Calculated properties

1. the reaction Ti(CH3CH(CH3)O)4* → Ti(CH3CH(CH3)O)3* + CH3CH(CH3)O* on Si-terminated C54-TiSi2(111) precovered with 13.2 H per nm², 1.82 nm² cell: rev-vdW-DF2 (remark: this method missed its lab check on clean surfaces' barriers; the layer has a lower arrangement that the search missed; the saddle has no imaginary mode on a rigid slab; the surface itself rearranges; the search may have missed a lower arrangement of the layer; may include a further rebuilding of the surface; it binds differently on the clean surface) ΔEa,app (covered − clean), with gas-phase reference states 0.03 eV
2. reaction Ni(dmap)2* → Ni(CH3N(CH3)CH2C(CH3)O)(dmap)* + H* on Al/Ni-terminated NiAl(110) precovered with 4.9 Al(CH3) per nm², 1.64 nm² cell, dmap: 1-dimethylamino-2-propoxide: RPBE//rev-vdW-DF2 (remark: the barrier may be too high, as the path starts above the reactants' lowest state; the clean surface's cell may differ in width; the top lies below the separated reactants or products) ΔEa,app (covered − clean), with gas-phase reference states 1.41 eV
3. decomposition of Si3H8* to SiH3SiHSiH3* + H* over Co/Si-terminated CoSi(100) in the presence of preadsorbed atomic chlorine (8.5 atoms/nm²), 1.17 nm² cell: optB88-vdW//rev-vdW-DF2 (remark: the same calculation in rev-vdW-DF2 missed its lab check on clean surfaces' barriers; the surface itself rearranges; the layer rearranges into a higher form than its reference, and a lower one may exist; the barrier may be too low, as DFT didn't follow the whole path; it binds differently on the clean surface; the clean surface's value is doubtful) ΔEa,app (covered − clean), with gas-phase reference states 4.04 eV
4. the reaction Ni(CH2CHCH2)(Cp)* → Ni(CH2CHCH)(Cp)* + H* on Ni/Si-terminated NiSi(111) precovered with 1.7 CH2CHCH2 per nm², 1.16 nm² cell: rev-vdW-DF2 (remark: this method missed its lab check on clean surfaces' barriers; the clean surface was searched harder than the layer; it binds differently on the clean surface) ΔEa,app (covered − clean), with gas-phase reference states -0.05 eV
5. the reaction HCN* → CN* + H* on Si-terminated Mo3Si(110) precovered with 17.7 Si per nm², 1.35 nm² cell: optB88-vdW//rev-vdW-DF2 (remark: the same calculation in rev-vdW-DF2 missed its lab check on clean surfaces' barriers; the surface itself rearranges; the search may have missed a lower arrangement of the layer; the clean surface was searched harder than the layer; the saddle is mainly another motion than the bond's breaking) ΔEa,app (covered − clean), with gas-phase reference states 0.55 eV
6. H2O* dissociation to OH* and H* on the Ir(111) surface at a Cp precoverage of 1.9 nm⁻², 1.61 nm² cell: RPBE//rev-vdW-DF2 (remark: the layer has a lower arrangement that the search missed; counts from the reactant's rearranged layer; the top may be too high, as its layer is in a higher form than the reactant's; it binds differently on the clean surface; the clean surface's cell may differ in width) ΔEa,app (covered − clean), with gas-phase reference states 0.00 eV
7. reaction Si3H8* → SiH3SiH2* + SiH3* on Si-terminated PtSi(011) (axes b < a < c) precovered with 15.8 Si per nm², 1.58 nm² cell: rev-vdW-DF2 (remark: this method missed its lab check on clean surfaces' barriers; the search may have missed a lower arrangement of the layer; the clean surface was searched harder than the layer) ΔEa,app (covered − clean), with gas-phase reference states 0.34 eV
8. decomposition of AlH(CH3)2* to Al(CH3)2* + H* over Al/Co-terminated CoAl(110) in the presence of preadsorbed atomic chlorine (6.6 atoms/nm²), 0.91 nm² cell: rev-vdW-DF2 (remark: this method missed its lab check on clean surfaces' barriers; it binds differently on the clean surface) ΔEa,app (covered − clean), with gas-phase reference states 0.74 eV
9. reaction Ru(cymene)(chd)* + O* → Ru(cyclo[CH2CHCHCHCHCH])(cymene)* + OH* on Ru(0001) precovered with 5.0 O per nm², 1.59 nm² cell, chd: 1,3-cyclohexadiene, cymene: p-cymene: RPBE//rev-vdW-DF2 (remark: the clean surface's cell may differ in width) ΔEa,app (covered − clean), with gas-phase reference states 0.02 eV
10. reaction W(CH3)6(a) + H(a) → W(CH3)5(a) + CH4(a) on Si-terminated (112) tetragonal WSi2 precovered to 7.2 H per nm², 1.24 nm² cell: rev-vdW-DF2 (remark: this method missed its lab check on clean surfaces' barriers) ΔEa,app (covered − clean), with gas-phase reference states -0.34 eV
11. MoCl5* → MoCl4* + Cl* on Mo(321) precovered with 5.4 Si/nm², 1.11 nm² cell: r2SCAN+rVV10//rev-vdW-DF2 (remark: the same calculation in rev-vdW-DF2 missed its lab check on clean surfaces' barriers; the clean surface was searched harder than the layer; the clean surface's value is doubtful) ΔEa,app (covered − clean), with gas-phase reference states 3.17 eV
12. reaction ScCp3* → Sc(cyclo[CCHCHCHCH])Cp2* + H* on Al/Sc-terminated Al3Sc(111) precovered with 6.9 CH3 per nm², 2.03 nm² cell: rev-vdW-DF2 (remark: this method missed its lab check on clean surfaces' barriers; the surface itself rearranges; the layer rearranges into a higher form than its reference, and a lower one may exist; it binds differently on the clean surface) ΔEa,app (covered − clean), with gas-phase reference states 1.11 eV
13. dissociation of adsorbed CH3CH(CH3)OH into CH3CH(CH2)OH* and H* on Rh(111) bearing 1.3 hexafluoroacetylacetonate per nm², 1.57 nm² cell, hfac: hexafluoroacetylacetonate: optB88-vdW//rev-vdW-DF2 (remark: the same calculation in rev-vdW-DF2 missed its lab check on clean surfaces' barriers; the clean surface's cell may differ in width) ΔEa,app (covered − clean), with gas-phase reference states -0.68 eV
14. SiCl3–Cl bond-breaking step SiCl4* → SiCl3* + Cl* on Ni-terminated δ-Ni2Si(100) (b < a < c) with 13.4 Si nm⁻² preadsorbed, 1.05 nm² cell: RPBE//rev-vdW-DF2 (remark: the saddle is mainly another motion than the bond's breaking; it binds differently on the clean surface; the clean surface's value is doubtful) ΔEa,app (covered − clean), with gas-phase reference states 0.47 eV
15. the reaction Mo((CH3)3CN)2(N(CH3)2)2* → Mo((CH3)3CN)(N(CH3)2)2* + (CH3)3CN* on Si-terminated tetragonal MoSi2(112) precovered with 3.6 I per nm², 1.65 nm² cell: optB88-vdW//rev-vdW-DF2 (remark: the same calculation in rev-vdW-DF2 missed its lab check on clean surfaces' barriers; the surface itself rearranges; the clean surface was searched harder than the layer; it binds differently on the clean surface; the clean surface's value is doubtful) ΔEa,app (covered − clean), with gas-phase reference states 0.89 eV
16. splitting of AlH(CH3)2* into AlH(CH3)* and CH3* on the aluminum-terminated (110) face of Al3Ti already carrying 15.0 adsorbed fluorine atoms per square nanometer, 1.4 nm² cell: optB88-vdW//rev-vdW-DF2 (remark: the same calculation in rev-vdW-DF2 missed its lab check on clean surfaces' barriers; the layer has a lower arrangement that the search missed; the barrier may be too high, as the path starts above the reactants' lowest state; the saddle has no imaginary mode on a rigid slab; the surface itself rearranges; the layer rearranges into a higher form than its reference, and a lower one may exist; may include a further rebuilding of the surface; the saddle is mainly another motion than the bond's breaking; it binds differently on the clean surface; the clean surface's value is doubtful) ΔEa,app (covered − clean), with gas-phase reference states 1.91 eV